PBEsol predicts that Sn substituting for W (site 1 of 2) in MoW2N3 (P31c) (1 in 12) has a density of states N(E) averaged over approximately EF ± 0.4 eV of 0.456 states/eV per atom.

rev-vdW-DF2 gives substitutional S on the C site in C2Hf5N3 (C2/m) (substituted fraction x = 1/6) a density of states N(E) averaged over approximately EF ± 0.4 eV of 0.258 states/eV per atom.

PBE+D3(BJ) predicts that MoS4V (P-6m2) has a density of states N(E) averaged over approximately EF ± 0.4 eV of 0.284 states/eV per atom, a degree of spin polarisation around EF of -20.32 % and a max. atomic spin moment ms of 0.693 Bohr magnetons.

r2SCAN gives Al2CuNi (P2/m) a density of states N(E) averaged over approximately EF ± 0.4 eV of 0.345 states/eV per atom.

PBE predicts that CaGaN (P4/nmm) has a density of states N(E) averaged over approximately EF ± 0.4 eV of 0.164 states/eV per atom.

r2SCAN predicts that C2TaTi (P4/mmm) has a density of states N(E) averaged over approximately EF ± 0.4 eV of 0.282 states/eV per atom.

PBE predicts that substitutional Sc on the Zr site in C2NbZr (R-3m) (Sc doping level: 25%) has a density of states N(E) averaged over approximately EF ± 0.4 eV of 0.300 states/eV per atom.

r2SCAN+D4 gives As2MgP4Zn2 (P-42m) a density of states N(E) averaged over approximately EF ± 0.4 eV of 0.245 states/eV per atom.

LDA predicts that GaNb4Se8 (F-43m) (remark: doubtful) has a density of states N(E) averaged over approximately EF ± 0.4 eV of 0.471 states/eV per atom.

r2SCAN gives a neutral Re vacancy in a sheet of MoReS4 (36-atom simulation cell) a density of states N(E) averaged over approximately EF ± 0.4 eV of 0.151 states/eV per atom.

PBEsol gives a neutral Si vacancy in Ge7Si (R3) (32-atom simulation cell) a density of states N(E) averaged over approximately EF ± 0.4 eV of 0.230 states/eV per atom.

LDA gives the hcp zinc metal(10-10) surface (P63/mmc) (11.3 Å thick film) (remark: doubtful) a density of states N(E) averaged over approximately EF ± 0.4 eV of 0.253 states/eV per atom.